DFT results

PBE gives Ga2NP [P3m1] (ε_biaxial = -2%, strain plane (0001)) an electronic DOS in a window of about ±0.4 eV centered on the Fermi energy of 0.083 states/eV per atom.